Computed values

HSE06@PBE run on sphalerite-type CdTe finished: calculated band gap = 1.44 eV; vs experiment: band gap 1.44 eV (β, 300 K)
HSE06@PBE run on MgCdTe2 (space group P-4m2) finished: calculated smallest direct gap = 2.255 eV